DFT results

Zr3Ta3Si2B2 in Pm by PBE -> net spin moment 0.00 Bohr magnetons per atom
KHfO2F in P4/mmm by r2SCAN+rVV10 -> net spin moment 0.00 Bohr magnetons per atom
CsMnFeS3 in C222_1 by HSE06 -> net spin moment 0.00 Bohr magnetons per atom
FeSi-type osmium monosilicide by PBE -> net spin moment 0.00 Bohr magnetons per atom